Calculated properties

TiSiC2 (Ima2) was studied in DFT (PBEsol), where its direction-averaged hole mass m_h (harmonic mean) equals 1.587 m₀, its Hill-averaged shear modulus G_H equals 68.86 GPa, its modulus of elasticity (Hill average) equals 184.2 GPa, its max. Γ phonon freq. (computed cell) equals 765.6 cm^-1 and its relative energy E_rel (reference: R3m ordering) equals 27.63 meV atom⁻¹. SrTiO3 (Amm2) was studied in GLLB-SC (remark: doubtful), where its direction-averaged hole mass m_h (harmonic mean) equals 1.284 m₀. Zn2SSe (P3m1) (-1.5% biaxial strain in the (0001) plane) was studied in DFT (PBE), where its direction-averaged hole mass m_h (harmonic mean) equals 0.321 m₀, its energy relative to the unstrained structure equals 4.408 meV atom⁻¹ and its half-trace of the in-plane stress tensor (compression negative) equals -2.037 GPa. AlBN2 (P-6m2) (at 1.5 GPa) was studied in PBE+D3(BJ), where its direction-averaged hole mass m_h (harmonic mean) equals 1.846 m₀. Within r2SCAN meta-GGA, ZrSiO4 (P4/nbm) (+1.5% shear strain between [100] and [001]) is found to have a direction-averaged hole mass m_h (harmonic mean) of 1.908 m₀, an energy relative to the unstrained structure of 0.861 meV atom⁻¹ and a shear stress of 1.852 GPa. Within DFT (PBE), Bi3AlO6 (R3) (remark: doubtful) is found to have a direction-averaged hole mass m_h (harmonic mean) of 1.785 m₀. MgZnO2 (Pm) was studied in DFT (PBE), where its direction-averaged hole mass m_h (harmonic mean) equals 0.920 m₀. Li6CaCl8 (Fm-3m) was studied in DFT (PBEsol), where its direction-averaged hole mass m_h (harmonic mean) equals 1.148 m₀. Sc4InN5 (R-3m) (+3% biaxial strain in the (0001) plane, other dimensions held) was studied in r2SCAN meta-GGA, where its direction-averaged hole mass m_h (harmonic mean) equals 0.619 m₀, its energy relative to the unstrained structure equals 30.75 meV atom⁻¹ and its half-trace of the in-plane stress tensor (compression negative) equals 13.76 GPa. B2PN (P-4m2) (-2.4% biaxial strain in the (001) plane) was studied in PBE+D3, where its direction-averaged hole mass m_h (harmonic mean) equals 0.251 m₀, its energy relative to the unstrained structure equals 16.29 meV atom⁻¹ and its half-trace of the in-plane stress tensor (compression negative) equals -13.06 GPa. CdZnTe2 (P3m1) (+2% biaxial strain in the (0001) plane, other dimensions held) was studied in DFT (PBE), where its direction-averaged hole mass m_h (harmonic mean) equals 0.156 m₀, its energy relative to the unstrained structure equals 6.099 meV atom⁻¹ and its half-trace of the in-plane stress tensor (compression negative) equals 1.568 GPa. Within DFT (PBE), LiInBr2 (P4/mmm) is found to have a direction-averaged hole mass m_h (harmonic mean) of 0.780 m₀.